At the r2SCAN+rVV10 level, the etch step *CoCl + *Cl → CoCl2(g) (the Co is an adatom, and takes Cl from the terrace) on Co(0001) with 7.1 Cl per nm² on its terrace (0.84 nm² cell) shows a Co-Cl separation at the saddle point (bond formed in the reaction) of 2.67 angstrom, a length of the shortest of 3 scissile Co-Cl bonds in the transition-state geometry of 2.35 angstrom, a Co–Cl separation at the saddle point (longest of 3 bonds broken in the reaction) of 2.49 angstrom and a lower bound on the imaginary frequency of the transition state of 35 cm-1.